First-principles data

bare a-InGaZnO<sub>4</sub>, etch step CF3I(g) → CF3 (on 1 O) + I (on 2 Zn) (CF3I breaking its C-I bond), A<sub>cell</sub> = 1.16 nm² by r2SCAN+rVV10 (remark: not checked against measurements; one patch of a glass that a learned potential made) => reactant adsorption energy (negative if bound) -1.06 eV, E(product) − E(separated reactants) -3.02 eV
alpha-quartz silicon(IV) oxide, Cu-on-Si substitution, charge +1, spin 2, about C2 symmetry, nucleus: Si with 4 O at 1.59 to 1.69 Å, 3.36 Å from the atom with the most spin, mean of 2 alike by HSE06 (remark: a lower, rearranged state exists) => integrated spin magnetization in the atom's Voronoi volume -0.009 electrons, s-orbital spin population in the atom's PAW sphere -0.004 electrons, p-orbital spin population in the atom's PAW sphere -0.010 electrons, d-orbital spin population in the atom's PAW sphere -0.001 electrons